crystal; space group; case; method; vacuum work function [eV]
Ta5Ru6Rh; Immm; (123) slab; DFT (PBEsol); 4.80
Pb4Sb3; R-3m; (10-17) surface; r2SCAN+rVV10; 4.27
La3Ir2; R-3; (11-20) slab; DFT (PBEsol); 2.62
PrNiSb; P63/mmc; (10-12) surface, no spin; r2SCAN meta-GGA; 3.23